Simulation summary

## rutile SnO2 in P42/mnm, Si on Sn's site, charge 0, atom: Sn with 6 O at 2.04 to 2.11 Å, 3.1 Å from the defect
PBEsol ΔSCF on r2SCAN geometries results
remark: such values missed their lab check, which had only other elements
core-level Sn 3d binding-energy shift (relative to the perfect crystal): 0.12 eV

## monoclinic HfO2 in P21/c, Sn on Hf's site next to interstitial O, charge +2, atom: Sn with 7 O at 2.04 to 2.44 Å, part of the defect
PBEsol ΔSCF on r2SCAN geometries results
remark: such values missed their lab check, which had only other elements
core-level Sn 3d binding-energy shift (relative to Sn on Hf's site at charge 0): 0.65 eV